C-type La2O3 by r2SCAN meta-GGA => lattice parameter a 11.38 angstrom [measured: a = 11.37 Å (cubic C-type (bixbyite))]
Hf2Ni9Sn (P4/mmm), neutral Ni vacancy (site 3 of 4), 48-atom cell by DFT (PBEsol) => DOS near E_F (about ±0.4 eV) 0.359 states/eV per atom
cubic Hf2FeCu (Fm-3m), (110) face, 6.7 Å film by PBEsol+DMFT => maximum dynamically screened moment of a d shell in the paramagnetic state 0.299 μ_B, maximum instantaneous local moment of a d shell 1.804 μ_B, m*/m_band 1.154
monoclinic Ta5W5Mo2 (C2/m), neutral Ta vacancy (VTa) (next to 2 Mo, 2 Ta and 4 W), 36-atom cell, from the pure elements by DFT (PBEsol) => defect formation energy 4.2 eV
monoclinic ordered Zr1.25Ti0.75O (Cm) by SevenNet-l3i5 (machine-learned potential) => volume per atom 14 Å^3/atom
LaTlI, 2D slab by HISS => electron affinity χ 3.6 eV
Cu2InAlTe4 (I-42m) by DFT (PBEsol) => elastic stiffness coefficient c33 75.24 GPa, elastic stiffness coefficient c44 31.08 GPa, ν (Hill average) 0.315, speed of sound (longitudinal, polycrystalline) 3.851 km s⁻¹, transverse acoustic velocity v_T in polycrystalline form 2.001 km s⁻¹, elastic Debye temperature θ_D 219.2 K
tetragonal CsAgCdTe2 (I-4m2), Zn atom occupying a Cd lattice site (ZnCd), 1 in 5 by HSE06 hybrid DFT (remark: doubtful: it includes the strain energy of another functional's geometry) => ΔE_sub 0.1 eV
monoclinic ordered HfSe1.5Te0.5 (Pm), 2D slab, 1 layer by r2SCAN+D3(BJ) => formation energy from the elements -1.3 eV atom⁻¹
trigonal K2Mg2Si2O7 (P-31m) by r2SCAN meta-GGA => formation energy from the elements -2.8 eV atom⁻¹
cubic MnRuCoSn (F-43m) by DFT (PBEsol) => elastic Debye temperature θ_D 393.9 K
Mg3HfTi2N6 (C2/m) by optB88-vdW => computed electronic band gap 0.6 eV
trigonal IrAl6Si2 (P31m), Pt atom occupying an Ir lattice site (PtIr), 1 in 6 by DFT (PBEsol) (remark: doubtful) => DOS near E_F (about ±0.4 eV) 0.273 states/eV per atom
tetragonal ScHf2Al9 (P4/mmm), neutral interstitial B atom (B_i), 24-atom cell by MVS => DOS near E_F (about ±0.4 eV) 0.318 states/eV per atom
monoclinic SrTeO4 (P2/c), (010) face, 12.1 Å film by DFT (PBEsol) => electron affinity χ 3.8 eV
tetragonal GaSi2P (I-42d) by r2SCAN meta-GGA => Hill-averaged shear modulus G_H 62.24 GPa, Young's modulus (Voigt–Reuss–Hill average) 150.4 GPa, elastic stiffness coefficient c11 148.7 GPa, elastic stiffness coefficient c12 56.54 GPa, elastic stiffness coefficient c13 54.75 GPa, elastic stiffness coefficient c33 144.3 GPa